According to one-shot HSE06 on r2SCAN+rVV10 orbitals and geometries, a free-standing (0001) film of 6 cation layers cut from hexagonal (P-3m1) La2O3 (indexed on a 3.9 × 3.9 × 6.1 Å cell, 2×2 cell, bare, doped with 1 Lu for La per 53 Å² cell, dopants in the second cation layer) (remark: not checked against measurements) has a solution energy (taking up bixbyite Lu2O3 and giving off hexagonal La2O3) of 0.592 eV per Lu. According to r²SCAN, a Ga atom (bonded to 4 O; 3.96 Å from the defect) at interstitial H (charge -1; as H on metal; nearest metals Zn at 1.6 Å, Zn at 2.0 Å, Zn at 3.2 Å, Ga at 3.2 Å and Zn at 3.5 Å) in a-Ga-Zn-O (cation ratio Ga:Zn = 1:1) (remark: such values missed their lab check; a learned potential made the glass; usually not the lowest form at this charge) has a quadrupole coupling C_Q of ⁷¹Ga of -21.6 MHz and a field-gradient asymmetry η of 0.51.